Computed values

optB86b-vdW predicts that a parallel bilayer of boron phosphide on MoS2 in AbA Ca stacking (anion positions in capital letters, lowest plane first, strained to remove the lattice mismatch) (remark: not checked against measurements; sensitive to the choice of valence shells) has an energy relative to AbA Bc stacking of 39.74 meV per unit cell and a d_int (distance between the layers' facing atomic planes) of 3.529 Å. HSE06-D3(BJ) on r²SCAN+rVV10 geometries predicts that a parallel bilayer of boron phosphide on WS2 in AbA Ab stacking (anion positions in capital letters, lowest plane first, strained to remove the lattice mismatch) (remark: not checked against measurements; sensitive to the layer spacing, which this method didn't relax) has an energy relative to AbA Bc stacking of 65.18 meV per unit cell.